Crystal	Space group	Functional	Remark	Result
CdSi4P4Cl2	P-3m1	r2SCAN+rVV10	-	formation energy -0.49 eV per atom
Tl3Fe5O10	R3	r2SCAN+U	-	volume 12.8 Å³ per atom
NaBe2VO5	R3m	a learned potential, on a structure that the potential relaxed and DFT didn't	-	volume by a learned potential, on a structure that it relaxed and DFT didn't 9.13 Å³ per atom; formation energy by a learned potential, on a structure that it relaxed and DFT didn't -2.590 eV per atom; energy above rivals by a learned potential, on a structure that it relaxed and DFT didn't 145 meV per atom
Ag2Sn2Se3	R-3m	PBE	-	theoretical band gap 0.07 eV
Al3AsO6	R3	HSE06	-	theoretical least direct gap 5.97 eV
hexagonal lithium zinc antimonide	P6_3mc	r2SCAN+rVV10	-	volume 19.9 Å³ per atom
BaMnS3	P6_3/mmc	r2SCAN+rVV10	-	largest atomic moment 2.88 μB; magnetisation 0.00 T; lead of parallel spins over the best other order -52.9 meV per magnetic atom
vanadium(II) fluoride	Pa-3	r2SCAN+U+rVV10	the magnetic order is undecided	largest atomic moment 2.29 μB; magnetisation 0.00 T; lead of parallel spins over the best other order 0.0 meV per magnetic atom